Calculations on monoclinic BaPb₂O₂S (space group No. 11) with r2SCAN+rVV10 yield an E_form of -1.67 eV atom⁻¹.
With r2SCAN+rVV10, we obtain for tetragonal Cs₂AuHgCl (space group No. 129) an E_form of -1.07 eV atom⁻¹.
With r²SCAN, we obtain for orthorhombic Pd₃Sn (space group No. 59) an E_form of -0.48 eV atom⁻¹.
Calculations on hexagonal MgCo₆As₄ (space group No. 187) with r²SCAN yield an E_form of -0.18 eV atom⁻¹.